Simulation summary

| Compound | Symmetry | Method | Thermal expansion along c at 300 K by r2SCAN+U [10⁻⁶/K] |
|---|---|---|---|
| rhombohedral AlBe3CuO5 | R3m | r2SCAN+U, quasi-harmonic to first order | 4.2 |